First-principles data

Task: estimate the ωB97M-V//r²SCAN+rVV10 result for Ge2H6 adsorbed on α-cristobalite SiO2(101) with 4.9 single silanols per nm² (coverage 0.61 per nm², intact) (remark: the same calculation in r2SCAN+rVV10 missed its lab check).
Answer: adsorption energy, defined as E(adsorbate/surface) − E(surface) − E(free adsorbate) -0.40 eV

Task: estimate the rev-vdW-DF2 result for CH₃OH* on Br-precovered Mo(110), 6.2 Br nm⁻² (periodic surface cell of 1.12 square nanometres) (remark: this method missed its lab check on clean surfaces).
Answer: energy of adsorption (negative = exothermic) -0.82 eV and adsorption energy difference from the bare surface (positive if weaker) 0.02 eV

Q: What does rev-vdW-DF2 give for an atom of bromine bound to the Si termination of TiSi(210) (axes chosen so that b < c < a) (remark: this method missed its lab check)?
A: The energy of adsorption (negative = exothermic) is -3.24 eV and the E_f (vs. HBr(g), H₂(g)) is -1.55 eV.

Task: estimate the rev-vdW-DF2 result for the NO adsorbate on Ir(111) with an existing adlayer of 1.9 C5H4Me per nm² (periodic surface cell of 1.61 square nanometres) (remark: this method missed its lab check on clean surfaces).
Answer: energy of adsorption (negative = exothermic) -2.32 eV